rev-vdW-DF2//r²SCAN+rVV10 predicts that the reaction HBr(g) → Br(surface) + 1/2 H2(g) on Al(111) slab, initially bare, with Br surface coverage of 7.3 atoms per square nanometre (in-plane supercell area: 0.83 nm2) (remark: r2SCAN+rVV10 missed its lab check; a rebuilt layer, which a real surface needn't reach) has a coverage-averaged reaction energy, 0 → this coverage of -1.33 eV. HSE06//r²SCAN+rVV10 predicts that the reaction HBr(g) → HBr(surface, split or whole) on initially bare monoclinic HfO2(-111), after adsorbing 5.3 HBr per nm² (1.31 nm² cell) (remark: not checked against measurements; a rebuilt layer, which a real surface needn't reach) has a coverage-averaged reaction energy, 0 → this coverage of -1.33 eV and a coverage-averaged reaction energy, 3.1 nm⁻² → this coverage of -0.82 eV. RPBE//r²SCAN+rVV10 predicts that the reaction H2O(g) → O(surface) + H2(g) on 1L-MoS2 after adsorption of 8.6 O/nm² (in-plane supercell area: 1.40 nm2) (remark: not checked against measurements; a rebuilt layer, which a real surface needn't reach) has a coverage-averaged reaction energy, 0 → this coverage of 1.45 eV. r²SCAN+rVV10 gives the reaction H2O(g) → O(surface) + H2(g) on initially bare W(110), after adsorbing 7.1 O per nm² (0.85 nm² cell) (remark: this method missed its lab check) a coverage-averaged reaction energy, 0 → this coverage of -2.05 eV. r²SCAN+rVV10 gives the reaction N(surface) + 3 HF(g) → 3 F(surface) + NH3(g) on initially bare β-Si3N4(10-10), after replacing 4.5 N per nm² by 3 F each (1.32 nm² cell) (remark: not checked against measurements; a rebuilt layer, which a real surface needn't reach) a coverage-averaged reaction energy, 0 → this coverage of -5.88 eV and a coverage-averaged reaction energy, 3.0 nm⁻² → this coverage of -4.43 eV. RPBE//r²SCAN+rVV10 predicts that the reaction 1/2 Cl2(g) → Cl(surface) on Pt(111) slab, initially bare, with Cl surface coverage of 3.7 atoms per square nanometre (in-plane supercell area: 0.80 nm2) (remark: r2SCAN+rVV10 missed its lab check; r2SCAN+rVV10's magnetism here may be an artefact) has a coverage-averaged reaction energy, 0 → this coverage of -0.91 eV and a coverage-averaged reaction energy, 1.2 nm⁻² → this coverage of -0.93 eV. RPBE//r²SCAN+rVV10 gives the reaction O(surface) + 2 HF(g) → 2 F(surface) + H2O(g) on rearranged form of fluorinated β-Ga2O3(010), with terminal F and bridging F, after replacing 2.2 O per nm² by 2 F each (in-plane supercell area: 1.37 nm2) (remark: not checked against measurements; a rebuilt layer, which a real surface needn't reach) a coverage-averaged reaction energy, 0 → this coverage of -0.67 eV and a coverage-averaged reaction energy, 1.5 nm⁻² → this coverage of -0.94 eV. rev-vdW-DF2//r²SCAN+rVV10 predicts that the reaction 1/2 F2(g) → F(surface) on initially bare Si0.5Ge0.5(100), with buckled dimers (p(2×2)), after adsorbing 9.8 F per nm² (in-plane supercell area: 1.23 nm2) (remark: r2SCAN+rVV10 missed its lab check on metals; a rebuilt layer, which a real surface needn't reach; one random arrangement of the alloy) has a coverage-averaged reaction energy, 0 → this coverage of -4.26 eV and a coverage-averaged reaction energy, 8.2 nm⁻² → this coverage of -4.18 eV. rev-vdW-DF2//r²SCAN+rVV10 gives the reaction H(g) → H(surface) on Si(111), each top Si atom capped by one H, after adsorption of 6.9 H nm⁻² (in-plane supercell area: 1.15 nm2) (remark: r2SCAN+rVV10 missed its lab check on metals; a rebuilt layer, which a real surface needn't reach) a coverage-averaged reaction energy, 0 → this coverage of -2.29 eV. rev-vdW-DF2//r²SCAN+rVV10 predicts that the reaction H(g) → H(surface) on Ni(100) slab, initially bare, with H surface coverage of 4.2 atoms per square nanometre (in-plane supercell area: 0.96 nm2) (remark: r2SCAN+rVV10 missed its lab check; a rebuilt layer, which a real surface needn't reach; its electronic state is in doubt) has a coverage-averaged reaction energy, 0 → this coverage of -2.91 eV. rev-vdW-DF2//r²SCAN+rVV10 gives the reaction OH(surface) + 1/2 Cl2(g) → Cl(surface) + 1/2 O2(g) + 1/2 H2(g) on rearranged OH-terminated amorphous InGaZnO4 with 1.7 OH/nm² replaced by Cl (in-plane supercell area: 1.16 nm2) (remark: not checked against measurements; one patch of a glass that a learned potential made) a coverage-averaged reaction energy, 0 → this coverage of 0.78 eV. rev-vdW-DF2//r²SCAN+rVV10 predicts that the reaction O(surface) + 2 HCl(g) → 2 Cl(surface) + H2O(g) on initially bare bixbyite Y2O3(111), after replacing 4.6 O per nm² by 2 Cl each (1.94 nm² cell) (remark: not checked against measurements; a rebuilt layer, which a real surface needn't reach) has a coverage-averaged reaction energy, 0 → this coverage of -2.43 eV and a coverage-averaged reaction energy, 3.1 nm⁻² → this coverage of -1.48 eV. rev-vdW-DF2//r²SCAN+rVV10 predicts that the reaction O(surface) + 2 HCl(g) → 2 Cl(surface) + H2O(g) on rutile SnO2 with 7.0 substitutions per nm² (2 Cl for one O) on its originally clean (110) facet (in-plane supercell area: 1.29 nm2) (remark: not checked against measurements; a rebuilt layer, which a real surface needn't reach; sensitive to the slab's thickness) has a coverage-averaged reaction energy, 0 → this coverage of -0.83 eV and a coverage-averaged reaction energy, 4.7 nm⁻² → this coverage of 0.50 eV. RPBE//r²SCAN+rVV10 predicts that the reaction H(g) → H(surface) on initially bare RuAl(110), after adsorbing 12.0 H per nm² (1.00 nm² cell) (remark: r2SCAN+rVV10 missed its lab check; r2SCAN+rVV10's magnetism here may be an artefact) has a coverage-averaged reaction energy, 0 → this coverage of -2.74 eV. rev-vdW-DF2//r²SCAN+rVV10 predicts that the reaction HCl(g) → HCl(surface, split or whole) on initially bare α-Al2O3(0001), after adsorbing 7.3 HCl per nm² (1.37 nm² cell) (remark: not checked against measurements; a rebuilt layer, which a real surface needn't reach) has a coverage-averaged reaction energy, 0 → this coverage of -1.45 eV and a coverage-averaged reaction energy, 5.1 nm⁻² → this coverage of -0.34 eV. rev-vdW-DF2//r²SCAN+rVV10 gives the reaction NH2(surface) + 1/2 Cl2(g) → Cl(surface) + 1/2 N2(g) + H2(g) on rearranged form of α-cristobalite SiO2(101) with NH2, after replacing 2.5 NH2 per nm² by Cl (in-plane supercell area: 1.63 nm2) (remark: not checked against measurements; the surface is metastable, as it has a lower form) a coverage-averaged reaction energy, 0 → this coverage of -0.29 eV. RPBE//r²SCAN+rVV10 gives the reaction O(surface) + Br2(g) → 2 Br(surface) + 1/2 O2(g) on (111)-oriented bixbyite In2O3 with 5.1 oxygen atoms per nm² of its clean surface exchanged for bromine at 2 Br per O (in-plane supercell area: 1.78 nm2) (remark: not checked against measurements; a rebuilt layer, which a real surface needn't reach) a coverage-averaged reaction energy, 0 → this coverage of -0.05 eV. RPBE//r²SCAN+rVV10 gives the reaction 1/2 Cl2(g) → Cl(surface) on initially bare Mo(100), after adsorbing 7.6 Cl per nm² (0.79 nm² cell) (remark: r2SCAN+rVV10 missed its lab check; r2SCAN+rVV10's magnetism here may be an artefact) a coverage-averaged reaction energy, 0 → this coverage of -2.57 eV and a coverage-averaged reaction energy, 5.1 nm⁻² → this coverage of -2.04 eV. r²SCAN+rVV10 gives the reaction HF(g) → HF(surface, split or whole) on AlN(10-10), with one OH on each top Al and one H on each top N, after adsorbing 2.2 HF per nm² (in-plane supercell area: 0.93 nm2) (remark: not checked against measurements; a rebuilt layer, which a real surface needn't reach; the starting surface has a lower form) a coverage-averaged reaction energy, 0 → this coverage of -2.17 eV and a coverage-averaged reaction energy, 1.1 nm⁻² → this coverage of -1.87 eV. r²SCAN+rVV10 predicts that the reaction 1/2 H2(g) → H(surface) on Ir(100) slab, initially bare, with H surface coverage of 0.9 atoms per square nanometre (in-plane supercell area: 1.18 nm2) (remark: this method missed its lab check) has a coverage-averaged reaction energy, 0 → this coverage of -0.78 eV. RPBE//r²SCAN+rVV10 gives the reaction O(surface) + 1/2 S2(g) → S(surface) + 1/2 O2(g) on initially bare monoclinic ZrO2(-111), after replacing 6.8 O per nm² by S (1.33 nm² cell) (remark: not checked against measurements) a coverage-averaged reaction energy, 0 → this coverage of 1.99 eV. r²SCAN+rVV10 predicts that the reaction HF(g) → HF(surface, split or whole) on HF-modified GaN(0001) (1.9 HF adsorbed per nm², top Ga initially 75% OH-capped and 25% H2O-capped) (in-plane supercell area: 1.05 nm2) (remark: not checked against measurements; the polar slab has an unscreened field; the starting surface has a lower form) has a coverage-averaged reaction energy, 0 → this coverage of -1.19 eV and a coverage-averaged reaction energy, 1.0 nm⁻² → this coverage of -1.07 eV. (RPA+rSE)@PBEsol//r²SCAN+rVV10 predicts that the reaction HBr(g) → HBr(surface, split or whole) on pristine MgO(100) after adsorption of 11.4 HBr/nm² (in-plane supercell area: 1.41 nm2) (remark: not checked against measurements; a rebuilt layer, which a real surface needn't reach) has a coverage-averaged reaction energy, 0 → this coverage of -0.96 eV. rev-vdW-DF2//r²SCAN+rVV10 gives the reaction HF(g) → HF(surface, split or whole) on hydroxylated anatase TiO2(001) with 4.7 terminal OH/nm² after adsorption of 0.8 HF/nm² (in-plane supercell area: 1.28 nm2) (remark: not checked against measurements; a rebuilt layer, which a real surface needn't reach) a coverage-averaged reaction energy, 0 → this coverage of -1.13 eV.